Task: estimate the the filling of voids (a learned potential's choice of filling) result for AlCrVO7 [P21/c] (element: Li).
Answer: moles of Li atoms taken up per mole of host formula units 1

Task: estimate the the filling of voids (a learned potential's choice of filling) result for NiInF₆ [P312, no. 149] (element: Li).
Answer: moles of Li atoms taken up per mole of host formula units 1